Calculated properties

Calculations on an indium atom occupying a gallium lattice site neighboring a boron atom occupying a gallium lattice site in wurtzite GaN (charge +1, spin 1/2, about C1 symmetry, nucleus: N with 4 Ga at 1.95 Å, 2.98 Å from the atom with the most spin) with r2SCAN on HSE06 geometries yield an e²Qq/h (¹⁴N) of 0.24 MHz and a Voronoi spin population of the atom of 0.050 electrons.
Calculations on a sodium atom occupying an aluminum lattice site in w-AlN (charge -1, spin 1/2, about Cs symmetry, nucleus: N with 3 Al at 1.88 to 1.91 Å and 1 Na at 2.22 Å, with the most spin) with r2SCAN on HSE06 geometries yield an e²Qq/h (¹⁴N) of 4.73 MHz and a Voronoi spin population of the atom of 0.696 electrons.
Calculations on a titanium atom occupying a silicon lattice site neighboring an aluminum atom occupying a silicon lattice site in beta-Si3N4 (charge 0, spin 1/2, about C1 symmetry, nucleus: N with 3 Si at 1.74 to 1.76 Å, 2.8 Å from the atom with the most spin) with r2SCAN on HSE06 geometries yield an e²Qq/h (¹⁴N) of -1.19 MHz and a Voronoi spin population of the atom of 0.123 electrons.